Simulation summary

Formula & Symmetry & Functional & Atomic volume [A^3/atom] \\
\hline
Y2Zn2O5 & Pna2_1, no. 33 & DFT-r2SCAN & 13.2 \\
BiP2O6F & P-1, no. 2 & r2SCAN+rVV10 & 13.8 \\
Zn2Sc2O5 & P63/mmc & DFT-r2SCAN & 12.2 \\
Sc2GeSe5 & P-1, no. 2 & r2SCAN+rVV10 & 24.5 \\